DFT results

crystal, symmetry, method, calculated DD-RSH-CAM minimum direct gap minus fundamental gap [eV]
FrLaO2, "P6_3/mmc, No. 194", DD-RSH-CAM with spin-orbit coupling, 0.00